AM05 predicts that AlGa2In2N5 [#20] (-0.5% [010] uniaxial strain) (remark: doubtful) has a directionally averaged hole effective mass (harmonic mean) of 0.283 m_0. GLLB-SC gives HZO [#65] a directionally averaged hole effective mass (harmonic mean) of 2.354 m_0.